First-principles data

Within DFT-PBEsol, a (110)-cut slab of Ni2ZrMg (thickness ≈ 9 Å, In substituted for the outermost Mg) is found to have a mean density of states in a window of roughly ±0.2 eV centred on E_F of 0.689 states/eV per atom.
An indium-on-aluminum substitution (In_Al) in AlCo3Y2Ge4 (P-4m2) (1/4 substitution) was studied in optB88-vdW (remark: doubtful), where its total magnetization of the cell equals 1.787 Bohr magnetons.
Within DFT-r2SCAN, MoDyB4 (Pbam) is found to have a V/N of 11 Å³ per atom.
Ag8Al3Ga (Cm) was studied in PET-MAD-S 1.6 (machine-learned potential), where its formation energy equals 0.0 eV per atom.
Within DFT-r2SCAN, AgNi2Te3 (P-3m1) is found to have an a of 7.631 Å and a c-axis lattice parameter of 5.265 Å.
A (110)-cut slab of Ir4Mg (approximately 13 Å thick, {210} in cubic notation, with copper replacing the outermost iridium) was studied in DFT-HSE06, where its calculated energy gap equals 0.0 eV.
Within DFT-r2SCAN, a neutral sulfur-site vacancy (V_S) (next to 2 Cu) in HfCu2Ba2S5 (C2/m) (supercell size: 30 atoms) (remark: doubtful: the moment doesn't fit the electron count, so bands are partly filled on this k-mesh) is found to have a total magnetization of the cell of 1.111 Bohr magnetons and a largest single-site spin moment (m_max) of 0.042 Bohr magnetons.
Within DFT (LDA), a WVAsP(010) slab (Pmn21) (11.4 Å slab) is found to have a mean density of states in a window of roughly ±0.2 eV centred on E_F of 0.593 states/eV per atom.